{"formula": "(11-20) Er3CuSnS7 surface", "sg": "P6_3", "case": "terminated by a half-occupied layer of Cu2Sn2S2, with ErS2 beneath, from the bulk band edges", "xc": "hybrid DFT (HSE06)", "remark": "4f levels left out", "ionisation energy [eV]": 6.48}
{"formula": "(20-1) Sr2CrMoO6 surface", "sg": "C2/m", "case": "terminated by a half-occupied layer of Cr, with 2 O beneath", "xc": "r2SCAN+U", "Cr surface-atom displacement along the outward normal, referenced to the slab center [angstrom]": -0.35}
{"formula": "ScGe2", "sg": "Cmcm", "case": "single iron impurity atom", "xc": "DFT (r2SCAN)", "remark": "it replaces Ge", "solution enthalpy at the solid solubility limit [eV]": 1.36, "ΔV [Å³ per solute atom]": -0.9, "solute magnetic moment [μB]": 2.7}
{"formula": "(101) Cu2CdGeTe4 surface", "sg": "I-42m", "case": "terminated by a half-occupied layer of Cd, with Te beneath", "xc": "r2SCAN+rVV10", "surface formation energy [J/m2]": 0.57}
{"formula": "La4Se3S", "sg": "Cmmm", "case": "(110) surface, ending in SeS over 2 La", "xc": "r2SCAN+rVV10", "workfunction [eV]": 5.19}
{"formula": "BaRh2Si9", "sg": "C2/c", "case": "Sb_Si, site 4e at 0 0.75 0.25", "xc": "r2SCAN with HSE06 band edges", "remark": "further charges may be stable", "ε(+/0) − E_v [eV]": 0.33, "E_c − ε(+/0) [eV]": 0.01}
{"formula": "BaSrMgSi2O7", "sg": "P2_1", "case": "Li_Mg, in the growth that favours it most", "xc": "r2SCAN with HSE06 band edges", "remark": "further charges may be stable", "formation energy with the Fermi level at midgap [eV]": 0.30}
{"formula": "GaAl4Sb5", "sg": "Imm2", "case": "Mg_Ga", "xc": "DD-RSH-CAM", "ε(0/-) − E_v [eV]": 0.03, "E_c − ε(0/-) [eV]": 1.61}
{"formula": "Mg2ZnS3", "sg": "Cc", "case": "Zn_S, site 4a at 0.38 0.08 0.13", "xc": "r2SCAN with HSE06 band edges", "remark": "further charges may be stable", "E_ZPL (hole capture, initial charge +1) [eV]": 2.14, "E_rel (h⁺ capture at q = +1) [eV]": 0.84, "avg. phonon energy (h⁺ capture at q = +1) [meV]": 25, "classical barrier height E_b for nonradiative h⁺ capture at q = +1 [eV]": 0.50, "emission maximum assuming radiative hole capture by a center of charge +1 [eV]": 1.30, "FWHM at 300 K of the luminescence from hole capture by a centre of charge +1 [eV]": 0.51}
{"formula": "MgCd4S5", "sg": "R3m", "case": "In on Cd's site, site 3a at 0 0 0.8", "xc": "r2SCAN+rVV10 with HSE06 band edges", "ε(+/0) − E_v [eV]": 2.35, "E_c − ε(+/0) [eV]": 0.04}
{"formula": "cubic GaAs", "case": "Cr_i, in the growth that favours it most", "xc": "r2SCAN with HSE06 band edges", "remark": "further charges may be stable", "formation energy with the Fermi level at midgap [eV]": 2.14}
{"formula": "(011) AsPO4 surface", "sg": "Pnma", "case": "As-terminated, with O beneath", "xc": "r2SCAN+rVV10", "surface formation energy [J/m2]": 0.67}